Computed values

Au1 Cu2 Sn1(1 0 0) surface (space group Ama2), 4.4 Å film
functional: SevenNet-l3i5 (machine-learned potential)
surface energy: 0.73 J/m2

BaSrCuO3 (space group Imm2), (010) surface, 4.0 Å film
functional: LDA
surface energy: 0.94 J/m2

Al1 Cu2 Ga1 O4(0 1 0) surface (space group C2/m), 7.4 Å film
functional: MACE-MPA-0 (machine-learned potential)
surface energy: 1.06 J/m2

Hg1 Sn1 Ti2(1 1 0) surface (space group Pmmm), 4.8 Å film
functional: GGA-PBEsol
surface energy: 1.24 J/m2